formula	system	theory	remark	reaction energy per molecule relative to the uncoated surface and gas-phase molecules (negative = favorable) [eV]
bare hexagonal La2O3(0001)	ordered monolayer of the sulfonic acid C6H6O3S (R-SO3H → RSO3* + H*, R = phenyl, H* on a surface anion), 4.99 molecules per nm², 2 per cell	optB88-vdW on rev-vdW-DF2 geometries	not checked against measurements; includes a rearrangement of the surface	-2.63